Calculated properties

With HSE, we obtain for the (Sr_Hf–Sr_Hf) defect complex in polar orthorhombic hafnium dioxide in Pca2₁ (charge -1, spin 1/2, about C1 symmetry, nucleus: O with 1 O at 2.06 Å and 4 Hf at 2.14 to 2.29 Å, 2.06 Å from the atom with the most spin) (remark: the electron may be partly the host's own) an isotropic ¹⁷O HFCC of -84.5 MHz, an A_dip(¹⁷O) (A∥ = A_iso + 2A_dip) of -56.9 MHz, a ¹⁷O NQCC of -5.60 MHz, a quadrupolar asymmetry parameter η_Q of 0.39, a local spin population from Voronoi analysis of 0.346 electrons and a s-orbital spin population in the atom's PAW sphere of 0.012 electrons. Calculations on the reaction Ni(PF₃)₄* → Ni(PF₃)₃* + PF₃* on the Al/Ni termination of NiAl(110) precovered by CH₃ at 7.3 per nm² (1.64 nm² cell) with RPBE//rev-vdW-DF2 (remark: the reactant is unbound in this method, so this means little) yield a forward activation barrier from the adsorbed reactant of 1.37 eV. Calculations on a substitutional carbon defect (C_Si) near the Al₂O₃-on-SiC interface (4H polytype, (0001) plane) (0.6 Å into the 4H-SiC from interface 2, the C face, (000-1), of 4H-SiC against Al2O3, at a site bonded to 4 C) with HSE (remark: one site in one model; includes a wider rearrangement of the stack; this method missed its lab check; includes rebonding) yield a total mass-weighted displacement, +1/-1 of 21.2 amu^½ Å. With rev-vdW-DF2, we obtain for the reaction cyclo[CH2CH2CH2CHCHCH]* → chd* + H* on Pt(111) (chd: 1,3-cyclohexadiene) (remark: this method missed its lab check) a forward activation barrier from the adsorbed reactant of 0.82 eV.